Simulation summary

At the HSEsol level, CdAlSiAs<sub>3</sub> [Cc] shows a calculated band-gap energy of 1.9 eV. According to HSE06 with spin-orbit coupling where it matters, ZnO2 [Pa-3] has a m<sub>e</sub>* of 1.78 m₀.